DFT results

xenon (Xe) (Fm-3m), at 8 GPa by PBEsol+D3 -> hole conductivity effective mass (directional harmonic mean) 0.608 m_0
Ca₃HfO₈Sr₃ (C2/m), uniaxial strain ∥ [001]: +2% by DFT-PBEsol (remark: doubtful) -> hole conductivity effective mass (directional harmonic mean) 1.135 m_0
BrClFH₃Pb (Pnma) by rVV10 -> hole conductivity effective mass (directional harmonic mean) 2.575 m_0, Voigt–Reuss–Hill shear modulus 3.46 GPa, isotropic Young's modulus in the Voigt–Reuss–Hill (VRH) scheme 9.00 GPa, Voigt-Reuss-Hill Poisson ratio ν_VRH 0.302
orthorhombic tridymite (silica) (C222₁), uniaxial strain ∥ [100]: +2% by DFT-PBEsol (remark: doubtful) -> hole conductivity effective mass (directional harmonic mean) 2.211 m_0
C₁₆H₁₀ZnN₄O₂ (P-1) by N12 -> hole conductivity effective mass (directional harmonic mean) 2.876 m_0
YAlGeO5 (Pbam), +1.5% biaxial strain in the (010) plane by DFT-PBEsol (remark: doubtful) -> hole conductivity effective mass (directional harmonic mean) 1.466 m_0
digallium pentatelluride (Ga₂Te₅) (I4/m), [001]–[100] shear strain: +1.12% by SCAN (remark: doubtful) -> hole conductivity effective mass (directional harmonic mean) 0.470 m_0
sulfur dioxide (SO₂) (Aea2), at 6 GPa by DFT (LDA) -> hole conductivity effective mass (directional harmonic mean) 1.242 m_0
MgS₄Ta₂ (Pnnm) by DFT (r2SCAN) -> hole conductivity effective mass (directional harmonic mean) 0.523 m_0
LiNbO3-type zinc metastannate (R3c), uniaxial strain ∥ [1-100]: +2.4% by DFT-PBEsol -> hole conductivity effective mass (directional harmonic mean) 2.604 m_0, strain-induced change in total energy 4.188 meV per atom, uniaxial stress (+ tensile, − compressive) 5.065 GPa
Mg₁₀N₄S₃Se (P1) by TM -> hole conductivity effective mass (directional harmonic mean) 0.449 m_0
B₃N₄Sc (Amm2) by GFN1-xTB (tight binding) -> hole conductivity effective mass (directional harmonic mean) 2.300 m_0
Mg₈SeTe₇ (Fmm2), +0.75% (100) biaxial strain by DFT (r2SCAN) -> hole conductivity effective mass (directional harmonic mean) 0.738 m_0, strain-induced change in total energy 0.743 meV per atom, mean in-plane stress (negative in compression) 0.493 GPa
Ruddlesden-Popper strontium orthostannate (I4/mmm), at 3 GPa by DFT (r2SCAN) -> hole conductivity effective mass (directional harmonic mean) 1.366 m_0, optical transition energy (median) 9.671 eV
chalcopyrite zinc silicon phosphide by DFT (r2SCAN) -> hole conductivity effective mass (directional harmonic mean) 0.293 m_0; vs experiment: hole mass = 0.4 m_e
Mg2Ta2O7 (Fd-3m) by DFT (r2SCAN) (remark: doubtful) -> hole conductivity effective mass (directional harmonic mean) 1.639 m_0
C7H7FN2S (P-1), at 2 GPa by DFT (LDA) -> hole conductivity effective mass (directional harmonic mean) 3.321 m_0
MoO₈SiY₂ (I-4) by DFT (r2SCAN) (remark: doubtful) -> hole conductivity effective mass (directional harmonic mean) 4.115 m_0
anti-Ruddlesden–Popper As₂Ca₄O, (100)-plane biaxial strain: +1.5%, cell clamped out of plane by DFT-PBEsol -> hole conductivity effective mass (directional harmonic mean) 0.306 m_0, strain-induced change in total energy 4.398 meV per atom, mean in-plane stress (negative in compression) 2.166 GPa
double perovskite Sr2AlTaO6 (Fm-3m), +1.5% biaxial strain in the (110) plane by vdW-DF3-opt2 -> hole conductivity effective mass (directional harmonic mean) 1.175 m_0
ilmenite silver antimonate (R-3) by TASK (remark: doubtful) -> hole conductivity effective mass (directional harmonic mean) 1.991 m_0
Ga₂InN₅Sc₂ (P-1), 56% unlike-species pairs, P-1 ordering by GAM (remark: doubtful) -> hole conductivity effective mass (directional harmonic mean) 0.492 m_0
Sr2TeI2 (R-3m) by rev-vdW-DF2 -> hole conductivity effective mass (directional harmonic mean) 0.611 m_0, Voigt–Reuss–Hill shear modulus 9.12 GPa, isotropic Young's modulus in the Voigt–Reuss–Hill (VRH) scheme 23.13 GPa, C11 35.95 GPa, C12 9.79 GPa
AlGa₄InN₆ (P3) by MVS -> hole conductivity effective mass (directional harmonic mean) 0.500 m_0, optical transition energy (median) 8.297 eV
Ge₃S₄SeTe, nanosheet, keeping the Sn₃TeSeS₄ lattice by DFT (r2SCAN) (remark: doubtful) -> hole conductivity effective mass (directional harmonic mean) 5.320 m_0
Cu₂O₂Sr (I4₁/amd), +2% (100) biaxial strain by DFT (r2SCAN) -> hole conductivity effective mass (directional harmonic mean) 0.806 m_0, strain-induced change in total energy 5.784 meV per atom, mean in-plane stress (negative in compression) 3.198 GPa
CoYZn₄ (F-43m), at 2.5 GPa by optPBE-vdW (remark: doubtful: the gap is so narrow that the bands may be inverted) -> hole conductivity effective mass (directional harmonic mean) 0.159 m_0
Ge₃NiPt₂Zr₃ (P3m1), +1% (11-20) biaxial strain by r²SCAN+SOC -> hole conductivity effective mass (directional harmonic mean) 0.454 m_0, strain-induced change in total energy 3.069 meV per atom, mean in-plane stress (negative in compression) 2.596 GPa
C8H32N4O16P4 (I-4), at 2 GPa by TASK (remark: doubtful) -> hole conductivity effective mass (directional harmonic mean) 7.965 m_0
Mg₄SeTe₄Zn (Cm) by DFT-PBEsol (remark: doubtful) -> hole conductivity effective mass (directional harmonic mean) 0.389 m_0
C₈H₅ClN₄ (P-1) by DFT (r2SCAN) -> hole conductivity effective mass (directional harmonic mean) 2.077 m_0
H₃Se₂ (P1) by DFT (r2SCAN) (remark: doubtful) -> hole conductivity effective mass (directional harmonic mean) 2.747 m_0